VMoCoPt (space group Pmmm) / r2SCAN meta-GGA / interband imaginary permittivity ε″ at 3 eV 26 / interband imaginary permittivity ε″ at 5 eV 8.2
RhPd4Cu5 (space group P4/mmm) / r2SCAN meta-GGA / mean atomic volume 13 Å^3/atom
Sc6CBi2 (space group Fm-3m) / r2SCAN meta-GGA / Sc-projected spin moment magnitude from a calculation with spin-orbit coupling 0.34 Bohr magnetons / total spin magnetic moment with spin-orbit coupling 4.50 μB per formula unit
Ba6RhP2I3 (space group C2/m) / r²SCAN+rVV10 / conduction-band effective mass 1.30 mₑ
Pd3In8Ga (space group Pm-3m) / r2SCAN meta-GGA / lightness in the CIE L*a*b* color space 88 / redness (a*) 0.00 / CIELAB yellow-blue coordinate b* -2 / CIELAB chroma C* 2
Sc2Pd5Au (space group Pbam) / r2SCAN meta-GGA / 450 nm reflectance 70 % / 550 nm reflectance 62 % / 633 nm reflectance 58 % / 650 nm reflectance 57 %
Mg2Pt3Zn4 (space group C2/m) / r2SCAN meta-GGA / number of electrons in occupied 5d states per Pt atom 9.4 / mean energy of the filled platinum 5d states measured from the Fermi level -3.42 eV / number of electrons in occupied 3d states per Zn atom 10 / mean energy of the filled zinc 3d states measured from the Fermi level -7.58 eV
YCoAl5 (space group P4/mmm) / r2SCAN meta-GGA / interband imaginary permittivity ε″ at 3 eV 17 / interband imaginary permittivity ε″ at 5 eV 10